Simulation summary

orthorhombic NbCu in Cmcm
functional: DFT (PBE)
remark: doubtful: it includes the strain energy of another functional's geometry
formation energy: 0.08 eV/atom